First-principles data

K3Cu(CN)4 [#161] was studied in HSE06, where its computed smallest direct gap equals 5.62 eV and its bandgap calculated with spin–orbit coupling (SOC) equals 5.56 eV.
SrB2S4 [#14] was studied in r2SCAN + spin-orbit coupling, where its r2SCAN band gap with spin-orbit coupling equals 3.12 eV.
titanium indium nitride (Ti6In2N) [#123] was studied in r2SCAN, where its V/N equals 16.4 A^3/atom.
Within r2SCAN+rVV10 shifted to the HSE06 gap, cesium sodium neptunium sulfide (Cs3NaNp3S8) [#166] is found to have a long-wavelength limit of the optical refractive index n∞ of 2.20, a high-frequency dielectric constant ε∞ of 4.83, a real part of the complex refractive index at 589 nm of 2.37, a zero-frequency electronic birefringence Δn(0) of 0.180, an optical birefringence at 589 nm of 0.302 and an absorption threshold for vertical transitions at α = 1 μm⁻¹ of 2.45 eV.